* NbPd intermetallic in P4/mmm, no. 123: LDA near-Fermi-level density of states (DOS, window half-width ≈ 0.2 eV) 0.827 states/eV per atom, Fermi-surface average of vF 4.940 10⁵ m/s
* Mg4AgCu intermetallic in I422, no. 97, (100) face, 9.7 Å thick: LDA (remark: doubtful) near-Fermi-level density of states (DOS, window half-width ≈ 0.2 eV) 0.404 states/eV per atom
* ZrNbAlC in P-3m1, (10-10) surface, 8.3 Å film: PBEsol near-Fermi-level density of states (DOS, window half-width ≈ 0.2 eV) 0.613 states/eV per atom
* Ni2AuSn intermetallic in I4/mmm, no. 139, (101) face, 8.8 Å thick: PBEsol near-Fermi-level density of states (DOS, window half-width ≈ 0.2 eV) 0.585 states/eV per atom
* (110) Zr8C3N2 surface in C2/m, no. 12, 16.7 Å thick: HSE06 near-Fermi-level density of states (DOS, window half-width ≈ 0.2 eV) 0.437 states/eV per atom
* Te in Pm-3m: WC near-Fermi-level density of states (DOS, window half-width ≈ 0.2 eV) 0.595 states/eV per atom, Fermi-surface average of vF 15.21 10⁵ m/s
* layered perovskite distrontium ruthenate: HSE06 near-Fermi-level density of states (DOS, window half-width ≈ 0.2 eV) 0.392 states/eV per atom
* PdNiSn2 in P-3m1, (11-20) surface, 8.0 Å film: PBEsol near-Fermi-level density of states (DOS, window half-width ≈ 0.2 eV) 0.632 states/eV per atom
* magnesium nickel silicide MgNiSi in Pnma, no. 62, (010) face, 11.9 Å thick: HSE06 near-Fermi-level density of states (DOS, window half-width ≈ 0.2 eV) 0.299 states/eV per atom
* ScRhPtIn intermetallic in I-4m2, no. 119: PBEsol near-Fermi-level density of states (DOS, window half-width ≈ 0.2 eV) 0.284 states/eV per atom, Fermi-surface average of vF 7.093 10⁵ m/s, GH 69.30 GPa, polycrystalline Young's modulus (Hill) 182.7 GPa, c11 229.1 GPa, c12 119.9 GPa
* gold indium tin antimonide AuIn2Sn2Sb in R-3m, no. 166, (11-20) face, 8.1 Å thick: HSE06 near-Fermi-level density of states (DOS, window half-width ≈ 0.2 eV) 0.476 states/eV per atom
* MgY2Cu2 intermetallic in P4/mbm, no. 127, (100) face, 11.4 Å thick: HSE06 (remark: doubtful) near-Fermi-level density of states (DOS, window half-width ≈ 0.2 eV) 0.664 states/eV per atom